MnSn4 in I4/mmm, (112) surface / r2SCAN+rVV10 / work function: 4.2 eV
Fe₄Ni in Fmmm, orthorhombic, (117) slab / r2SCAN meta-GGA / work function: 4.7 eV